trigonal Ti<sub>2</sub>WMoTe<sub>8</sub> in P3m1, #156, iodine-for-tellurium substitution (site 1 of 8), 1 out of 24; rev-vdW-DF2; lattice constant a: 3.618 Å; mean distance from the doped site to its 3 nearest neighbours: 2.819 Å; change in volume per atom: 0.560 %
rhombohedral Pb<sub>4</sub>SnSe<sub>5</sub>(11-20) in R-3m, #166, slab thickness = 4.3 Å; GGA-PBE; ionization energy: 4.7 eV
rhombohedral SiC(11-20) in R3m, #160, slab thickness = 4.6 Å; revPBE (remark: doubtful: it includes the strain energy of another functional's geometry); surface energy: 2.7 J/m2; vs experimental value: SiC (hexagonal, P63mc): mean surface energy = 3 J/m²
L11 NiCu(11-20) in R-3m, #166, slab thickness = 5.0 Å; GGA-PBEsol; work function: 4.2 eV
trigonal GaAl<sub>2</sub>As<sub>3</sub>(11-20) in P3m1, #156, slab thickness = 8.0 Å; r²SCAN; mean distance to the nearest neighbour: 2.431 Å; distance between the film's outermost nuclei: 6.498 Å; shortest distance between two atoms: 2.418 Å
rhombohedral Ge<sub>2</sub>SiN<sub>4</sub> in R3m, #160, chromium-for-germanium substitution (4-fold site), 1 out of 8; HSEsol; calculated widest gap near the Fermi level: 2.024 eV; calculated gap between filled and empty levels: 2.024 eV; net spin moment of the cell: 2 μB; largest spin moment on one atom: 1.959 μB
Li4TiO4 in Cmcm, neutral O vacancy (site 2 of 2), 36-atom cell, from the pure elements; GGA-PBE; formation energy: 6.2 eV
rhombohedral GaAlN<sub>2</sub>(11-20) in R3m, #160, slab thickness = 7.8 Å; HSEsol; electron affinity: 3.3 eV